At the r2SCAN+rVV10 level, O-deficient orthorhombic Pca2_1 HfO2 with uncompensated vacancies on 3.12% of the O sites (pseudomorphic to the polar phase's (111) plane biaxially strained by 0%, adopting its own minimum-energy orientation, Hf32O62 cell) shows a volume per cation of 32.94 Å³ and an average biaxial film stress σf (compressive negative) of -0.1 GPa.
At the r2SCAN+rVV10 level, Zn-Ge codoped zincblende AlN with 8.33% and 8.33% of the cations replaced, respectively (no applied stress, one SQS realization with cell contents Al40Zn4Ge4N48) shows a volume per cation of 21.10 Å³.
According to r2SCAN+rVV10, polar orthorhombic (Pca21) Hf0.5Zr0.5O2 with Mg on 6.25% of the cation sites and compensating vacancies on 3.12% of the O sites ((001) film at +2% biaxial strain, one quasi-random Hf15Zr15Mg2O62 cell, lowest unconstrained path found for polarization reversal in 32 formula units) has a cell volume per cation at the saddle point of 34.51 Å³ and a theoretical Eg (at the transition state) of 4.58 eV.
At the r2SCAN+rVV10 level, Hf0.5Zr0.5O2 in space group Pca2₁ (No. 29) (ε = +1% (biaxial), (011) film, Hf16Zr16O64 SQS supercell, uniform P reversal, oxygen moving across the cation planes via a Pbcm structure) shows a cell volume per cation at the saddle point of 32.96 Å³ and a theoretical Eg (at the transition state) of 4.66 eV.
According to r2SCAN+rVV10, (Li, Si)-codoped w-GaN with Li on 4.17% and Si on 8.33% of cation sites (zero external stress, single Ga42Si4Li2N48 SQS cell, concerted ferroelectric switching via layered hexagonal geometry) has a cell volume per cation at the saddle point of 21.70 Å³, an axial ratio c/a at the transition state of 1.412 and a theoretical Eg (at the transition state) of 1.83 eV.
At the r2SCAN+rVV10 level, the polar Pca2₁ phase of ZrO2 with 6.25 cat.% Mg and 6.25 cat.% W (σ = 0, Zr28Mg2W2O64 SQS (one configuration), lowest path found for P reversal of 32 f.u., no constraint on the path) shows a cell volume per cation at the saddle point of 34.14 Å³ and a theoretical Eg (at the transition state) of 3.37 eV.
According to r2SCAN+rVV10, La-doped polar orthorhombic (Pca2_1) Hf0.5Zr0.5O2 with La on 6.25% of cation sites, compensating vacancies on 1.56% and uncompensated vacancies on 1.56% of the O sites (zero pressure, single Hf15Zr15La2O62 SQS realization, uniform (no nucleation or domain walls) switching via Pbcm with through-plane O displacement past the cations) (remark: an electronic state is unsure) has a cell volume per cation at the saddle point of 33.38 Å³ and a theoretical Eg (at the transition state) of 0.69 eV.
According to r2SCAN+rVV10, antipolar orthorhombic (Pbca) ZrO2 with Nd on 6.25% of the cation sites and compensating vacancies on 1.56% of the O sites (clamped to the polar phase's (001) plane at 0% biaxial strain, in its own lowest orientation, one quasi-random Zr30Nd2O63 cell) has a volume per cation of 34.37 Å³ and an average biaxial film stress σf (compressive negative) of 1.6 GPa.
At the r2SCAN+rVV10 level, the polar Pca2₁ phase of ZrO2 with 12.5 cat.% Al and compensating vacancies on 3.12% of O sites ((111) film, equibiaxial strain +2%, one SQS realization (Zr28Al4O62), lowest unconstrained path found for polarization switching in 32 f.u.) (remark: the polar phase is strongly distorted) shows a cell volume per cation at the saddle point of 33.62 Å³ and a theoretical Eg (at the transition state) of 3.96 eV.
At the r2SCAN+rVV10 level, (Ca, Si)-codoped w-GaN with Ca on 16.7% and Si on 16.7% of cation sites ((0001)-oriented film at +2% epitaxial strain, biaxial, one Ga32Ca8Si8N48 special quasirandom structure, uniform switching through the hexagonal layered (h-BN-type) phase) shows a cell volume per cation at the saddle point of 22.83 Å³, an axial ratio c/a at the transition state of 1.470 and a theoretical Eg (at the transition state) of 1.55 eV.
At the r2SCAN+rVV10 level, (Zn, Hf)-codoped w-AlN with Zn on 16.7% and Hf on 16.7% of cation sites ((0001) film, equibiaxial strain -3%, one SQS realization (Al32Zn8Hf8N48), lowest unconstrained path found for polarization switching in 48 f.u.) shows a cell volume per cation at the saddle point of 22.31 Å³, an axial ratio c/a at the transition state of 1.701 and a theoretical Eg (at the transition state) of 2.45 eV.
According to r2SCAN+rVV10, the polar Pca2₁ phase of HfO2 with 6.25 cat.% Sr and 6.25 cat.% W (zero external stress, single Hf28Sr2W2O64 SQS cell, concerted ferroelectric switching via tetragonal geometry) has a cell volume per cation at the saddle point of 33.92 Å³ and a theoretical Eg (at the transition state) of 3.11 eV.
According to r2SCAN+rVV10, polar orthorhombic (Pca21) Hf0.5Zr0.5O2 with Sr on 3.12% of the cation sites and compensating vacancies on 1.56% of the O sites ((111) film at 0% biaxial strain, one quasi-random Zr16Hf15SrO63 cell, lowest unconstrained path found for polarization reversal in 32 formula units) has a cell volume per cation at the saddle point of 33.68 Å³ and a theoretical Eg (at the transition state) of 4.53 eV.
According to r2SCAN+rVV10, wurtzite Al0.75Sc0.25N carrying Si on the cation sublattice at 2.08% site occupancy and C on the anion sublattice at 2.08% site occupancy (σ = 0, Al35Sc12SiCN47 SQS (one configuration), lowest path found for P reversal of 48 f.u., no constraint on the path) has a cell volume per cation at the saddle point of 22.61 Å³, an axial ratio c/a at the transition state of 1.519 and a theoretical Eg (at the transition state) of 3.05 eV.
According to r2SCAN+rVV10, polar orthorhombic (Pca21) ZrO2 with Sc on 9.38% of the cation sites and V on 9.38% of the cation sites (stress-free, one quasi-random Zr26Sc3V3O64 cell, uniform polarization reversal with oxygen crossing the cation planes, through Pbcm) has a cell volume per cation at the saddle point of 32.43 Å³ and a theoretical Eg (at the transition state) of 2.13 eV.
At the r2SCAN+rVV10 level, tetragonal HfO2:Sc,W (P42/nmc, 12.5% Sc and 6.25% W relative to all cations) (no applied stress, one SQS realization with cell contents Hf26Sc4W2O64) (remark: the tetragonal cell is distorted, and is tetragonal only on average; the atoms moved further after the cell was relaxed, which leaves some stress) shows a volume per cation of 33.04 Å³.